First-principles data

Crystal; Symmetry; System; Functional; Result
cubic Ru3Sn7; Im-3m, No. 229; bismuth dopant on a tin site (7-fold site), 1 of 28 replaced; PET-MAD-S 1.6+D3(BJ) (machine-learned potential); ΔE_sub 0.4 eV
rhombohedral PdF3; R-3c, No. 167; neutral fluorine vacancy, Pd-rich case, periodic cell with 32 atoms; DFT (r2SCAN); formation enthalpy 0.7 eV
tetragonal PtNiCu2; I4/mmm, No. 139; zinc dopant on a nickel site, 1 of 8 replaced; DFT (PBEsol); ΔE_sub -1.0 eV
tetragonal MgZr2Pt; P4mm, No. 99; neutral zirconium vacancy (13-fold site), 32-atom supercell; r²SCAN+SOC; DOS within ~0.4 eV of E_F 0.609 states/eV per atom
RbPbSbCl6; P312; neutral O interstitial, 27-atom cell; hybrid DFT (HSE06); "computed largest spacing between adjacent energy levels near the Fermi level 3.830 eV; computed HOMO-LUMO gap 3.830 eV"
rhombohedral V4Mo3; R-3m, No. 166; neutral molybdenum vacancy (next to 8 V), 28-atom supercell; DFT-LDA; DOS within ~0.4 eV of E_F 0.990 states/eV per atom
tetragonal FrLiWO4; I-4, No. 82; -; hybrid DFT (HSE06); "computed largest spacing between adjacent energy levels near the Fermi level 5.972 eV; computed HOMO-LUMO gap 5.972 eV"
La3Ti2N6; -; (101) film, about 8 Å thick (on the ordered crystal's own axes); DFT (PBEsol); DOS within ~0.2 eV of E_F 0.318 states/eV per atom
cubic Sr2HfAlO6; Fm-3m, No. 225; calcium dopant on a strontium site, 1 of 8 replaced; HSEsol; DOS within ~0.4 eV of E_F 0.360 states/eV per atom
orthorhombic LaPtGa2Al (100) surface; Imm2, No. 44; t_film = 17.0 Å; BEEF-vdW; DOS within ~0.2 eV of E_F 0.601 states/eV per atom
cubic Pb3SnO; Pm-3m, No. 221; -; DFT (r2SCAN); "mass per unit volume 9.761 g/cm³; mean nearest-neighbour distance 2.733 angstrom; a-axis lattice constant 5.048 angstrom; mean bond length at the Pb site for 2-fold coordination 2.524 angstrom"
monoclinic ZnCdHg4Se2Te4; C2, No. 5; -; DFT (r2SCAN); V/N 31 Å³ per atom